Relaxed structures from a DFT study of Hf on Al's site next to interstitial H in AlN (P63mc)

They can include metastable forms, forms that only their symmetry keeps from distorting, and reference structures, such as a clean host or a free molecule. Many lattices were held, and may come from another functional. Learned potentials proposed many of the starting structures, and made any amorphous part.

A supercell with the defect (35 Al, 1 H, 1 Hf and 36 N atoms), relaxed in r2SCAN:
73
Lattice="-7.7678 -2.6908 -4.9789 7.7678 2.6908 -4.9789 4.6607 -8.0725 4.9789" pbc="T T T"
N -1.566 -0.885 -8.069
N 1.555 -0.897 -7.996
Al -0.039 -1.82 -7.502
N 3.238 -1.933 -5.682
N -1.554 -4.523 -5.562
N 1.553 -4.493 -5.564
N 4.687 -4.511 -5.58
N -0.123 -1.872 -5.612
N -3.131 -1.791 -5.566
N 4.737 0.942 -5.637
Al 1.549 -6.294 -4.981
Al 4.654 -6.28 -4.988
Al 3.139 -3.653 -4.988
Al -3.089 -3.588 -4.994
Al -0.025 -3.632 -4.97
Al -1.594 -0.897 -4.987
Hf 1.629 -0.856 -5.047
Al 6.227 1.814 -4.988
Al 4.62 -0.832 -4.946
H 3.127 0.011 -4.381
N -1.559 -6.27 -3.074
N 1.554 -6.265 -3.083
N 4.63 -6.26 -3.108
N 7.78 -6.269 -3.107
N -3.091 -3.578 -3.108
N -0.006 -3.588 -3.071
N 3.107 -3.572 -3.087
N 6.221 -3.601 -3.075
N -1.538 -0.89 -3.101
N 7.779 -0.917 -3.083
N 1.529 -0.913 -2.967
N 4.699 -0.909 -3.022
Al 6.202 -7.116 -2.568
Al -4.613 -4.523 -2.569
Al -3.098 -7.182 -2.494
Al 3.097 -7.168 -2.496
Al -0.001 -7.147 -2.479
Al -1.565 -4.48 -2.469
Al 1.553 -4.478 -2.494
Al 4.66 -4.476 -2.495
Al 7.774 -4.496 -2.471
Al -3.095 -1.783 -2.519
Al 6.235 -1.815 -2.476
Al 9.327 -1.804 -2.488
Al 4.656 0.902 -2.476
Al -0.031 -1.811 -2.446
Al 3.134 -1.793 -2.445
N 6.155 -6.996 -0.703
N -1.557 -9.869 -0.554
N -0.005 -7.153 -0.585
N 3.094 -7.172 -0.594
N -1.567 -4.465 -0.572
N 1.548 -4.482 -0.599
N 4.641 -4.455 -0.602
N 7.777 -4.51 -0.573
N 10.882 -4.473 -0.604
N 0.01 -1.794 -0.55
N 3.105 -1.791 -0.553
Al -0.002 -8.948 -0.013
Al -1.557 -6.261 0.004
Al 1.542 -6.271 0.003
Al 7.799 -6.348 0.031
Al 4.616 -6.223 -0.012
Al -0.009 -3.598 0.004
Al 3.095 -3.591 -0.009
Al 6.22 -3.614 0.005
Al 1.556 -0.897 0.021
N 1.555 -6.283 1.902
N 4.671 -6.284 1.888
N 3.11 -3.623 1.872
N 7.768 -6.238 1.953
Al 3.111 -7.176 2.48
Al 6.224 -7.153 2.532

A supercell with the defect (35 Al, 1 H, 1 Hf and 36 N atoms), relaxed in HSE06:
73
Lattice="-7.7678 -2.6908 -4.9789 7.7678 2.6908 -4.9789 4.6607 -8.0725 4.9789" pbc="T T T"
N -1.566 -0.885 -8.069
N 1.555 -0.897 -7.998
Al -0.039 -1.82 -7.503
N 3.235 -1.931 -5.68
N -1.554 -4.522 -5.562
N 1.553 -4.493 -5.564
N 4.687 -4.511 -5.58
N -0.118 -1.869 -5.61
N -3.131 -1.791 -5.568
N 4.734 0.94 -5.634
Al 1.549 -6.294 -4.982
Al 4.654 -6.28 -4.989
Al 3.139 -3.653 -4.989
Al -3.089 -3.588 -4.995
Al -0.025 -3.632 -4.97
Al -1.595 -0.898 -4.987
Hf 1.63 -0.855 -5.044
Al 6.226 1.814 -4.989
Al 4.622 -0.835 -4.946
H 3.124 0.009 -4.363
N -4.657 -6.313 -3.107
N -1.559 -6.27 -3.074
N 1.554 -6.265 -3.083
N 4.63 -6.26 -3.107
N 7.78 -6.269 -3.108
N -3.091 -3.578 -3.108
N -0.006 -3.588 -3.071
N 3.107 -3.572 -3.088
N 6.221 -3.601 -3.075
N -1.539 -0.89 -3.1
N 7.78 -0.917 -3.083
N 1.527 -0.914 -2.97
N 4.701 -0.91 -3.022
Al 6.202 -7.117 -2.568
Al -4.613 -4.523 -2.569
Al -3.098 -7.182 -2.495
Al 3.097 -7.168 -2.496
Al 0 -7.146 -2.479
Al -1.565 -4.481 -2.47
Al 1.553 -4.478 -2.495
Al 4.66 -4.476 -2.495
Al 7.774 -4.496 -2.472
Al -3.096 -1.783 -2.519
Al 6.236 -1.816 -2.476
Al 9.327 -1.804 -2.488
Al 4.655 0.902 -2.479
Al -0.033 -1.811 -2.445
Al 3.134 -1.792 -2.447
N 6.156 -7 -0.701
N -1.557 -9.87 -0.555
N -0.005 -7.153 -0.585
N 3.094 -7.172 -0.594
N -1.566 -4.466 -0.573
N 1.548 -4.482 -0.599
N 4.641 -4.455 -0.602
N 7.777 -4.508 -0.574
N 10.882 -4.474 -0.604
N 0.01 -1.795 -0.55
N 3.105 -1.791 -0.554
Al -0.002 -8.948 -0.014
Al -1.557 -6.261 0.004
Al 1.542 -6.27 0.003
Al 7.798 -6.345 0.031
Al 4.616 -6.223 -0.013
Al -0.009 -3.598 0.004
Al 3.095 -3.591 -0.01
Al 6.22 -3.613 0.005
Al 1.556 -0.897 0.019
N 1.555 -6.283 1.902
N 4.671 -6.284 1.888
N 7.768 -6.236 1.953
Al 3.11 -7.177 2.48
Al 6.225 -7.153 2.53

A supercell with the defect (35 Al, 1 H, 1 Hf and 36 N atoms), relaxed in PBEsol:
73
Lattice="-7.7678 -2.6908 -4.9789 7.7678 2.6908 -4.9789 4.6607 -8.0725 4.9789" pbc="T T T"
N -1.566 -0.884 -8.069
N 1.555 -0.897 -7.996
Al -0.039 -1.82 -7.504
N 3.237 -1.929 -5.682
N -1.553 -4.524 -5.561
N 1.553 -4.493 -5.563
N 4.688 -4.51 -5.579
N -0.121 -1.871 -5.611
N -3.131 -1.791 -5.568
N 4.733 0.94 -5.635
Hf 1.627 -0.857 -5.051
Al 1.549 -6.295 -4.982
Al 4.654 -6.28 -4.99
Al 3.138 -3.653 -4.987
Al -3.088 -3.588 -4.998
Al -0.024 -3.632 -4.968
Al -1.594 -0.897 -4.988
Al 6.227 1.815 -4.989
Al 4.621 -0.834 -4.945
H 3.124 0.009 -4.346
N -1.56 -6.269 -3.073
N 1.554 -6.265 -3.083
N 4.629 -6.26 -3.108
N 7.78 -6.269 -3.109
N -3.09 -3.576 -3.11
N -0.007 -3.589 -3.069
N 3.108 -3.571 -3.087
N 6.222 -3.602 -3.074
N -1.539 -0.89 -3.101
N 7.781 -0.918 -3.083
N 1.525 -0.915 -2.974
N 4.703 -0.909 -3.021
Al 6.202 -7.118 -2.571
Al -4.614 -4.522 -2.572
Al -3.098 -7.182 -2.495
Al 3.097 -7.168 -2.496
Al 0 -7.143 -2.478
Al -1.566 -4.48 -2.469
Al 1.554 -4.477 -2.495
Al 4.66 -4.477 -2.495
Al 7.774 -4.497 -2.471
Al -3.097 -1.784 -2.521
Al 3.133 -1.79 -2.451
Al 6.238 -1.817 -2.474
Al 9.328 -1.804 -2.487
Al 4.656 0.902 -2.479
Al -0.034 -1.812 -2.447
N 6.158 -6.999 -0.702
N -1.557 -9.871 -0.556
N -0.006 -7.151 -0.584
N 3.093 -7.172 -0.594
N -1.57 -4.464 -0.571
N 1.548 -4.482 -0.599
N 4.642 -4.456 -0.602
N 7.777 -4.512 -0.572
N 10.881 -4.473 -0.604
N 3.105 -1.79 -0.555
N 0.011 -1.795 -0.549
Al -0.003 -8.946 -0.017
Al -1.558 -6.259 0.004
Al 1.542 -6.27 0.004
Al 7.799 -6.346 0.032
Al 4.615 -6.225 -0.011
Al -0.009 -3.599 0.003
Al 3.095 -3.591 -0.011
Al 6.221 -3.616 0.006
Al 1.556 -0.897 0.02
N 1.555 -6.283 1.903
N 4.671 -6.285 1.889
N 3.11 -3.623 1.872
N 7.768 -6.234 1.954
Al 3.11 -7.177 2.479
Al 6.225 -7.155 2.526

A supercell with the defect (35 Al, 1 H, 1 Hf and 36 N atoms), relaxed in RPBE:
73
Lattice="-7.7678 -2.6908 -4.9789 7.7678 2.6908 -4.9789 4.6607 -8.0725 4.9789" pbc="T T T"
N -1.567 -0.884 -8.07
N 1.555 -0.897 -7.995
Al -0.04 -1.821 -7.507
N 3.243 -1.933 -5.684
N -1.554 -4.526 -5.561
N 1.553 -4.492 -5.563
N 4.689 -4.511 -5.58
N -0.127 -1.875 -5.614
N -3.133 -1.791 -5.568
N 4.735 0.941 -5.637
Al 1.549 -6.294 -4.982
Al 4.653 -6.28 -4.99
Al 3.139 -3.654 -4.987
Al -3.087 -3.588 -4.998
Al -0.025 -3.634 -4.969
Al -1.596 -0.897 -4.989
Hf 1.625 -0.858 -5.05
Al 6.227 1.816 -4.989
Al 4.622 -0.833 -4.944
H 3.126 0.01 -4.354
N -1.56 -6.269 -3.073
N 1.554 -6.264 -3.083
N 4.628 -6.26 -3.108
N 7.781 -6.268 -3.109
N -3.089 -3.576 -3.11
N -0.007 -3.588 -3.069
N 3.107 -3.57 -3.087
N 6.222 -3.603 -3.075
N -1.538 -0.89 -3.101
N 7.781 -0.919 -3.083
N 1.525 -0.915 -2.964
N 4.704 -0.91 -3.02
Al 6.202 -7.116 -2.573
Al -4.613 -4.522 -2.574
Al -3.098 -7.182 -2.495
Al 3.096 -7.168 -2.496
Al 0 -7.142 -2.478
Al -1.566 -4.48 -2.469
Al 1.554 -4.477 -2.496
Al 4.66 -4.476 -2.496
Al 7.774 -4.497 -2.471
Al -3.097 -1.783 -2.522
Al 6.239 -1.818 -2.475
Al 9.328 -1.804 -2.487
Al 4.655 0.902 -2.48
Al -0.035 -1.812 -2.443
Al 3.135 -1.79 -2.448
N 6.157 -6.992 -0.705
N -1.557 -9.87 -0.554
N -0.005 -7.15 -0.584
N 3.093 -7.172 -0.593
N -1.569 -4.464 -0.571
N 1.548 -4.482 -0.6
N 4.641 -4.454 -0.602
N 7.778 -4.512 -0.571
N 10.881 -4.473 -0.605
N 3.105 -1.79 -0.552
N 0.01 -1.795 -0.547
Al -0.003 -8.945 -0.017
Al -1.558 -6.259 0.004
Al 1.542 -6.269 0.004
Al 7.8 -6.346 0.033
Al 4.614 -6.223 -0.011
Al -0.009 -3.599 0.003
Al 3.094 -3.591 -0.011
Al 6.221 -3.617 0.006
Al 1.556 -0.897 0.02
N 1.555 -6.283 1.903
N 4.672 -6.285 1.888
N 3.11 -3.625 1.872
N 7.768 -6.233 1.955
Al 3.111 -7.177 2.479
Al 6.226 -7.154 2.529
